Computed values

Calculations on the gas-phase ion-pair formation e⁻ + W(NtBu)2(NMe2) → W(NtBu)(NMe2)⁻ + NtBu⁺ (rearranged) + e⁻ with r2SCAN-D4//ωB97X-D3(BJ) (remark: not checked against measurements; a ground state's spin is unsure) yield a thermochemical threshold energy at 0 K of 10.84 eV.

Calculations on the gas-phase dissociative electron attachment e⁻ + TaCl4(NHtBu) → TaCl4⁻ + NHtBu with PBE0-D3(BJ)//ωB97X-D3(BJ) (remark: not checked against measurements; a ground state's spin is unsure) yield a thermochemical threshold energy at 0 K of 1.61 eV.

With ωB97M-V//ωB97X-D3(BJ), we obtain for the gas-phase dissociative electron attachment e⁻ + AlMe2Cl → AlMeCl⁻ + CH3 (remark: not checked against measurements) a thermochemical threshold energy at 0 K of 2.04 eV.

With B2GP-PLYP-D3(BJ)//ωB97X-D3(BJ), we obtain for the gas-phase dissociative ionization e⁻ + SiF3(SMe) → SiF3 + SMe⁺ + 2 e⁻ (remark: not checked against measurements) a thermochemical threshold energy at 0 K of 13.06 eV.